Calculated properties

- monoclinic RbNaZnTe$_{2}$ (space group C2/c): MACE-MPA-0 (machine-learned potential) formation energy -0.81 eV/atom
- trigonal Mg$_{4}$Cd$_{4}$S$_{7}$Se (space group P3m1): HSE06 hybrid DFT formation energy -1.12 eV/atom
- tetragonal Cd$_{2}$SeTe (space group P4/nmm): MACE-MPA-0 (machine-learned potential) (remark: doubtful: it includes the strain energy of another functional's geometry) formation energy -0.38 eV/atom
- orthorhombic Ag$_{10}$Au$_{2}$In$_{3}$Sn (space group Pmmm): BEEF-vdW (remark: doubtful: it includes the strain energy of another functional's geometry) formation energy -0.01 eV/atom
- orthorhombic W$_{5}$CoRu$_{5}$Pt (space group Imm2): DFT-LDA (remark: doubtful: it includes the strain energy of another functional's geometry) formation energy 0.00 eV/atom
- orthorhombic Ba$_{3}$SiAlSn$_{2}$ (space group Imm2): r2SCAN+D3(BJ)-ATM+SOC formation energy -0.65 eV/atom
- hexagonal Nb$_{4}$GaC$_{2}$As (space group P$\bar{6}$m2): GGA-PBEsol formation energy -0.68 eV/atom
- orthorhombic BeSiSb$_{2}$ (space group Aem2): GGA-PBEsol formation energy 0.13 eV/atom
- orthorhombic Sr$_{2}$Bi$_{2}$S$_{7}$ (space group Imma): MACE-MPA-0 (machine-learned potential) formation energy -0.75 eV/atom
- Ce2Pt4ZnAl3 (space group P-4m2): GGA-PBEsol formation energy -0.92 eV/atom
- tetragonal Ba$_{2}$Ag$_{4}$Sn$_{3}$Pb (space group P$\bar{4}$m2): GGA-PBEsol formation energy -0.40 eV/atom
- InSbTe3 (space group Cmc21): r2SCAN+D3(BJ) formation energy -0.26 eV/atom
- monoclinic V$_{2}$TiReS$_{8}$ (space group Pm): PET-OMat-S (machine-learned potential) (remark: doubtful: it includes the strain energy of another functional's geometry) formation energy -0.88 eV/atom
- orthorhombic Ru$_{2}$PtMn (space group Pmmm): MACE-MPA-0 (machine-learned potential) formation energy 0.02 eV/atom
- hexagonal Ta$_{4}$AuC$_{2}$P (space group P$\bar{6}$m2): RPA@r2SCAN formation energy -0.67 eV/atom
- hexagonal Al$_{2}$LiAgO$_{4}$ (space group P$\bar{6}$m2): r2SCAN meta-GGA formation energy -2.51 eV/atom
- monoclinic scandium disilicide (space group C2/m): r2SCAN meta-GGA formation energy -0.26 eV/atom
- In4GeTe3 (space group I4/mmm): r2SCAN meta-GGA formation energy -0.22 eV/atom
- hexagonal niobium disulfide (space group P6$_{3}$/mmc): MACE-MPA-0 (machine-learned potential) (remark: doubtful: it includes the strain energy of another functional's geometry) formation energy -0.99 eV/atom [observed: NbS2 (phase not stated): formation enthalpy = -1.23 eV/atom (298.15 K)]
- orthorhombic Cs$_{2}$K$_{2}$ZrSe$_{4}$ (space group C222): optB88-vdW formation energy -1.42 eV/atom
- Ta6PtAl (space group Pm-3): HSE06 hybrid DFT (remark: doubtful: it includes the strain energy of another functional's geometry) formation energy -0.36 eV/atom
- orthorhombic Al$_{3}$Mo$_{13}$ (space group Amm2): HSE06 hybrid DFT formation energy -0.04 eV/atom
- cubic VPt (space group Pm$\bar{3}$m): RPA@PBEsol (remark: doubtful: it includes the strain energy of another functional's geometry) formation energy -0.31 eV/atom
- Ca3TiN3 (space group Cmcm): GGA-PBEsol formation energy -1.16 eV/atom
- trigonal Cd$_{7}$Sn$_{2}$ (space group P$\bar{3}$1m): r2SCAN-L (remark: doubtful: it includes the strain energy of another functional's geometry) formation energy 0.07 eV/atom
- tetragonal SrFeHgGa$_{2}$ (space group P4/mmm): SevenNet-0 (machine-learned potential) (remark: not the ground state) formation energy -0.23 eV/atom
- monoclinic ZnBH$_{5}$ (space group C2/c): DFT-LDA (remark: doubtful: it includes the strain energy of another functional's geometry) formation energy -0.02 eV/atom
- orthorhombic Sr$_{2}$SnSb$_{2}$ (space group Immm): HSE06 hybrid DFT (remark: doubtful: it includes the strain energy of another functional's geometry) formation energy -0.80 eV/atom
- monoclinic Mn$_{2}$Pd$_{3}$Ni (space group C2/m): MACE-MPA-0 (machine-learned potential) formation energy -0.19 eV/atom
- tetragonal GaAlSe$_{2}$ (space group I4/mcm): r2SCAN meta-GGA formation energy -0.68 eV/atom
- ZrPt5Cu2 (space group I4/mmm): HSE06 hybrid DFT formation energy -0.71 eV/atom
- NiAgRu6 (space group P2/m): MACE-MPA-0 (machine-learned potential) formation energy 0.24 eV/atom